We ran PBEsol+D3(BJ) on CsKSF₆ (space group P312) (remark: doubtful) and found that its hole mass (harmonic mean over directions) is 3.674 m_e.
When tribarium tungstate (Ba₃WO₆) (space group Fm3̄m) (under 5 GPa) is calculated with DFT-PBEsol, the volume is 16.3 Å³/atom.
We ran DFT-PBEsol on TaNbNi2Si2 (space group Pmn21) (at 8 GPa) and found that its volume is 12.8 Å³/atom.
We ran EAM (force field) on WAu₄ (space group I4/m) (-1% uniaxial deformation along [100]) and found that its volume is 17.4 Å³/atom.